Computed values

Q: What does DFT (PBEsol) give for LiTaN2 [I-42d]?
A: The frequency of the lowest Γ-point optical mode (negative values denote imaginary frequencies) is 173.4 1/cm, the ⟨ε_∞⟩ is 6.327, the Tr(κ_L)/3 at 300 K is 13.20 W/m·K, the basal-plane (⊥ c) lattice thermal conductivity at T = 300 K is 10.35 W/m·K, the lattice thermal conductivity parallel to c (300 K) is 18.90 W/m·K and the isotropic average of the lattice thermal conductivity tensor at 300 K in the absence of isotopic disorder is 13.24 W/m·K.

Task: estimate the optPBE-vdW result for LuMoO4Cl [P-1] (-1% biaxial strain in the (001) plane).
Answer: calculated smallest valence-to-conduction band gap at the same k-point 3.108 eV

Task: estimate the SCAN result for YClIBr [C2, monoclinic] (remark: doubtful: it includes the strain energy of another functional's geometry).
Answer: excess enthalpy over a mechanical mixture of C2/m YClBr2 and C2/m YClI2 2.110 meV per atom

Q: What does DFT (PBEsol) give for AlBN2 [Pmn21, orthorhombic] (+1% biaxial strain in the (100) plane)?
A: The atomic volume is 8.1 Å³/atom.

Task: estimate the HSE06+D3 result for HfZr2SSe5 [Cm, monoclinic].
Answer: avg. distance from Zr to its 6 NNs 2.661 Å and avg. distance from Hf to its 6 NNs 2.639 Å

Task: estimate the HISS result for K4Na2PBi [P-6m2, hexagonal].
Answer: calculated smallest valence-to-conduction band gap at the same k-point 0.679 eV, harmonic average of the effective mass of holes over crystal directions 0.432 mₑ, G_VRH 9.93 GPa, aggregate Young's modulus Y (VRH) 24.74 GPa, elastic stiffness coefficient c11 32.03 GPa and elastic stiffness coefficient c12 12.18 GPa

Q: What does hybrid DFT (HSE06) give for K2GaYO4 [P2/m, monoclinic] (on the lattice of K2GaInO4)?
A: The nearest-neighbor distance averaged over all atoms is 2.229 Å and the average Y-site bond length (6 nearest neighbors) is 2.223 Å.

Q: What does WC give for TiCoGe [P-62m, hexagonal] (+3.6% biaxial strain in the (0001) plane, other dimensions held) (remark: doubtful: the average over energy may be far from the value at the Fermi level itself, and can even change the other way)?
A: The DOS near E_F (about ±0.2 eV) is 0.839 states/eV per atom.